Computed values

- Ru2Al3 (I4/mmm), interstitial C, under 1 bar each of CH4 and H2, if no compound forms: r2SCAN (remark: not checked against measurements) base-10 logarithm of the solid solubility of carbon at 100 °C in atoms per matrix atom -31.8, base-10 logarithm of the solid solubility of carbon at 400 °C in atoms per matrix atom -15.5, base-10 logarithm of the solid solubility of carbon at 800 °C in atoms per matrix atom -7.7
- W (Pm-3n, no. 223), C interstitial (C_i), P_CH4 = P_H2 = 1 bar, solid solution only, compounds not considered: RPBE on rescaled r2SCAN geometries (remark: the same calculation in r2SCAN missed its lab check on heats of solution) base-10 logarithm of the solid solubility of carbon at 100 °C in atoms per matrix atom -32.5, base-10 logarithm of the solid solubility of carbon at 400 °C in atoms per matrix atom -15.4, base-10 logarithm of the solid solubility of carbon at 800 °C in atoms per matrix atom -7.3